formula, space group, case, method, remark, result
gaseous SbHCl2, -, name: dichlorohydridoantimony, ωB97M-V//ωB97X-D3(BJ), -, Cl 3p contribution to the orbital from which the electron is removed in vertical ionisation 39 %; Sb 5p contribution to the orbital from which the electron is removed in vertical ionisation 32 %; Sb 5s contribution to the orbital from which the electron is removed in vertical ionisation 15 %; H 1s contribution to the orbital from which the electron is removed in vertical ionisation 12 %; r_rms of the orbital vacated on vertical ionisation 2.0 Å
α-cristobalite SiO2(101) surface with 4.9 NH2/nm², -, "band of the Si-N stretch of NH2 bonded to Si (mixed with the motion of the slab's own bonds; 3 modes per cell) at the reacting site before the step N-H* + Hf(NEtMe)4 → N-Hf(NEtMe)3* + HNEtMe, supercell cross-section 1.6 nm²", rev-vdW-DF2, one of several forms of this termination, average bond length for the stretching mode 1.719 Å
4H-silicon carbide, -, "complex formed by the C self-interstitial and the C self-interstitial (C_i–C_i), 4H polytype, charge +1, spin 1/2, about Cs symmetry, nucleus: Si with 4 C at 1.86 to 1.89 Å, 2.8 Å from the atom with the most spin", PBEsol on HSE06 geometries, the isotropic part lacks core polarization, ²⁹Si isotropic hyperfine coupling constant -35.0 MHz; anisotropic ²⁹Si hyperfine constant b (A∥ = a + 2b) -4.05 MHz
CCHCHCO(a) → CCHCHC(a) + O(a) on the Ni(111) facet, -, -, rev-vdW-DF2, -, "C-O bond length in the transition state (breaking bond) 1.85 Å; abs(ν_imag) at the TS, rigid slab 504 cm-1; net Bader charge of the adsorbate at the transition state -1.29 e; change in forward activation energy on including zero-point energy -0.06 eV"
clean Cu(111) surface, -, "AlCl3 adsorbed on a full inhibitor layer of butanethiol (bound by BuSH → C4H9S* + ½ H2; 6.1 per nm²), less one molecule per cell,, simulation cell cross-section 1.48 nm²", rev-vdW-DF2//r²SCAN+rVV10, "not checked against measurements; the adsorbed precursor has a lower state, perhaps behind a barrier", ΔE_ads for the molecularly adsorbed state (negative = stable) -0.47 eV
amorphous-phase InGaZnO4, -, "O atom (bonded to 1 In, 2 Ga and 1 Zn; to 1 In and 2 Ga without the defect; 2.91 Å from the defect) at interstitial H (charge -1; as H on metal; nearest metals Zn at 1.7 Å, In at 1.9 Å, Zn at 2.7 Å, In at 2.9 Å and Ga at 3.3 Å)", LAK on r²SCAN geometries, such values missed their lab check; a learned potential made the glass; usually not the lowest form at this charge; includes a lasting rearrangement of the glass, electric quadrupole coupling constant C_Q of the O-17 nucleus 3.87 MHz
cubic boron nitride, -, "interstitial Fe atom (Fe_i), charge state +2, free-carrier scattering neglected", PBEsol (partly with r²SCAN force constants) + T-matrix and Boltzmann transport, "the same calculation in r2SCAN missed its lab check on dopants that give free carriers; the defect's scattering is probably a little low; rough, as it's largely extrapolated to long waves; from a small supercell, whose images affect the defect strongly; rough, as an atom is too loosely held to be harmonic", phonon thermal conductivity at 300 K and a defect density of 1 × 10²¹ cm⁻³ 28.3 W/(m·K)
"free-standing HfO2 slab (parent phase: monoclinic P21/c, orientation: (001), cation layers: 6)", -, "2×1 cell, bare, doped with 2 Gd for Hf and 1 O vacancy per 53 Å² cell, dopants in the middle layers", one-shot HSE06 on r²SCAN+rVV10 orbitals and geometries, not checked against measurements; the doped film is only metastable; the k-mesh can miss a band edge; 4f levels left out, ionisation potential referenced to the higher of the two faces' vacuum levels 8.19 eV; ionisation energy on the lower-vacuum-level side 7.66 eV; E_vac − E_CBM at the surface with the higher vacuum level 3.37 eV; EA (lower-vacuum-level face) 2.85 eV; theoretical bandgap (counting any surface states) 4.82 eV
aqueous half-reaction [Cu(H3SiO4)(H2O)5]⁺ + e⁻ ⇌ [Cu(H3SiO4)(H2O)] + 4 H2O, -, "ligand, in any protonation state: silicate", ωB97M-V/SMD//B3LYP-D4 with 12 explicit outer waters, the method's mean absolute error on like measurements is 0.19 V, standard electrode potential vs SHE 0.01 V
HfO2, Pca21, "Lu on Hf's site, net spin 1 μB at charge 0 and 0 μB at charge -1", DD-r²SCAN, the same atoms are lower as another defect; from an extrapolated curve; such values missed their lab check, "lattice relaxation energy in charge state 0, starting from the relaxed structure of charge state -1 1.08 eV; Huang–Rhys factor S for relaxation in charge state 0 from the geometry of charge state -1 34"
CsCl-type NiAl(110) / 12.1 Cl atoms nm⁻² / CsCl-type NiAl(110), -, "stacking from bottom to top, close-packed rows parallel", RPBE, the same calculation in r2SCAN missed its lab check; an idealized interface; the parted faces rebuild; a small or negative work is unsure; a lower structure may exist, W_sep at the weakest cut -0.14 J m⁻²
tetragonal Mo2TaB2, "P4/mbm, tetragonal", relaxed using the r2SCAN functional, r²SCAN + Boltzmann transport with a constant mean free path, not checked against measurements, "orbital MR (B ⊥ I, Bλ = 100 T nm, three-axis average) 1.6 %; orbital MR (B ⊥ I, Bλ = 1000 T nm, three-axis average) 30 %; orbital LMR at B × MFP = 100 T nm (mean of three axes) 0.80 %; orbital LMR at B × MFP = 1000 T nm (mean of three axes) 14 %"
"(NH2 + H)/AlN(10-10) (one Al-NH2 bond per top Al, one N-H bond per top N)", -, "Hf atom (in C9H24HfN3; bonded to 3 N, and to 2 N of the surface) of the adsorbed product of the step N-H* + Hf(NEtMe)4 → N-Hf(NEtMe)3* + HNEtMe, adsorbate coverage of 1.08 per nm²", r²SCAN+rVV10, the product may have lower forms, minimum bond distance r_min(Hf–N) 2.06 Å; longest Hf–N bond length 2.13 Å; shortest Hf–N_surf bond distance 2.09 Å; maximum Hf–N bond distance to the substrate 2.41 Å; Δz above the uppermost heavy atom of the adsorbate-free surface 1.7 Å
Pt in place of one Ti atom 4.5 Å below the Si-terminated C49-TiSi2(021) surface, -, "axes a < c < b, Pt relaxes off the site", rev-vdW-DF2, the real surface would probably be partly covered by its own adatoms, vertical position of Pt above the clean surface's outermost atoms -3.59 Å; distance of Pt from the ideal lattice position 0.90 Å; distance between Pt and the closest Si atom 2.42 Å; Pt Bader charge -1.38 e; largest host-lattice atomic displacement u_max 0.56 Å
cubic HfN (hafnium nitride), "Fm-3m, cubic", substitutional Co on the Hf site (CoHf), PBEsol on r²SCAN geometries, not checked against measurements, "E_sol(Co), μ_Co = E_bulk(Co), μ_Hf = E_bulk(Hf) 3.84 eV"
wurtzite GaN, P63mc, "Sn on Ga's site next to a vacancy of Ga, in the lowest form on its migration path", r²SCAN, a rival form or path lies close; not checked against measurements, "lowest eigenvalue of the elastic dipole tensor in charge state -2, with the Fermi level at the VBM (positive for lattice expansion) 9.0 eV; elastic dipole tensor, middle principal component, q = -2, E_F at VBM, positive if the defect expands the lattice 10.0 eV; highest principal component of the elastic dipole tensor, P_max (charge state -2, Fermi level at the valence band maximum, positive for expansion of the host) 13.5 eV"
surface reaction NH3_ads → NH2_ads + H_ads on Mo(110) with 1.7 × 10¹⁴ cm⁻² of preadsorbed C6H6, -, cell cross-section 1.75 nm^2, RPBE//rev-vdW-DF2, the clean surface's cell may differ in width, "change in transition-state energy from the clean surface, with both energies relative to the gas 0.18 eV"
intermediate in the aqueous oxidation of the Ge-Ge bond of GeH(GeH3)F-GeH3 (a cluster model of germanium) by peracetic acid, -, "3 further explicit waters, etchant at 1 mol/L, multistep oxidation; at this point: adduct", B3LYP-D4/C-PCM, -, Ge–Ge_LG distance (LG: leaving group) 2.441 Å; Ge–O distance to the incoming group 2.197 Å; angle between the newly formed bond and the leaving-group bond 85 deg
cubic Al4Pt13Y6, "Im-3m, cubic", relaxed using the r2SCAN functional, LAK, -, Sharvin conductance per unit area through the (001) plane 0.258 ×10¹⁵ S/m²; Sharvin conductance per unit area through the (110) plane 0.258 ×10¹⁵ S/m²; Sharvin conductance per unit area through the (111) plane 0.260 ×10¹⁵ S/m²
amorphous In-Ga oxide (In:Ga = 1:2), -, "Ga atom (bonded to 5 O; 3.64 Å from the defect) at an O vacancy (charge 0; the missing O was bonded to 4 Ga; nearest metals Ga at 1.8 Å, Ga at 2.1 Å, Ga at 2.3 Å, Ga at 2.3 Å and Ga at 3.2 Å)", r²SCAN, not checked against measurements; a learned potential made the glass; with the core hole its sign may differ, "initial-state Ga 1s core-level shift (CLS) from the mean Ga binding energy in the defect-free film 0.11 eV; initial-state contribution to the Ga 1s binding energy shift, referenced to the same atom with no defect present 0.12 eV"
bare Cu2O(111), -, "ordered monolayer of the thiol C11H24S (R-SH → RS* + H*, R = undecyl, H* on a surface anion), 3.23 molecules per nm², 1 per cell", rev-vdW-DF2, a non-stoichiometric surface may be more stable; includes a rearrangement of the surface, number of gauche defects in the chains 0 per cell; mean molecule–substrate bond count 2 per molecule; mean d(S_mol–Cu_surf) 2.17 Å
Pt3Ga7, Im-3m, r2SCAN structure, GGA-PBEsol, -, Sharvin conductance per unit area through the (001) plane 0.456 ×10¹⁵ S/m²; Sharvin conductance per unit area through the (110) plane 0.427 ×10¹⁵ S/m²; Sharvin conductance per unit area through the (111) plane 0.431 ×10¹⁵ S/m²
gaseous SF4, -, name: sulfur tetrafluoride, ωB97M-V//ωB97X-D3(BJ), -, adiabatic IP 11.73 eV; adiabatic electron affinity 1.49 eV
"Ge(OH)2F-OSiH3 + F⁻(aq) (Ge–O cleavage, SiGe oxide cluster model)", -, "3 added explicit waters, c(etchant) = 1 mol/L, along the associative path", ωB97M-V/SMD//B3LYP-D4, this method missed its lab check, "Δ‡G at 25 °C (greatest increase from the reactants or any preceding local minimum) 55.5 kJ/mol; log10 k (Eyring, per bond, k in s⁻¹, 25 °C, 1 M etchant) 3.1; log10 of the dilute-limit bimolecular TST rate constant per bond in M⁻¹ s⁻¹ at 25 °C 7.2"